Simulation summary

compound & space group & system & method & remark & static permittivity \\
\hline
Pb₂TlKCl₆ & #146 & (101̄0) plane strained biaxially by +2% & DFT (r2SCAN) & - & 19.4 \\
LuScTi2O7 & C2 & - & DFT (PBEsol) & - & 15.3 \\
ZrAu₂Cs₂S₃Se & #1 & - & DFT (PBEsol) & - & 10.3 \\
BeZnSeTe & R3m & +4.5% uniaxial strain along [1-100], other dimensions held & DFT (PBEsol) & doubtful & 10.1 \\